Calculated properties

HISS predicts that the (100) face of orthorhombic SrNbO₃ (Pnma, orthorhombic) (8.5 Å thick layer) has a D(E) averaged from about 0.2 eV below to about 0.2 eV above E_F of 0.219 states/eV per atom.